Simulation summary

Na2H2OSe (space group Pm) / DFT-LDA / theoretical density 2.724 g/cc / mean nearest-neighbor separation 1.572 Å / length of lattice vector a 3.673 Å / cell parameter along the b axis 4.022 Å / c-axis lattice parameter 5.989 Å / ∠(a, c) of the conventional cell 100.0 °